Within HSE, trigonal CrGa2Se4 (P-3m1, trigonal) (at the lattice parameters of CrGa2S4) is found to have a magnetic moment of 0.55 μB/atom.

Measurements on Co2FeGa (Fm-3m) find a saturation moment per atom of 1.29 μB. Within BLYP, tetragonal Co2FeGa (P4/mmm, tetragonal) is found to have a magnetic moment of 1.25 μB/atom.

VMo2S5Se (P3m1) (on the lattice of WMo2S5Se) was studied in DFT-LDA, where its magnetic moment equals 0.00 μB/atom.

tetragonal Pb2Fe2OS2F2 (I4/mmm, tetragonal) (at 4 GPa) was studied in AM05, where its magnetic moment equals 0.84 μB/atom.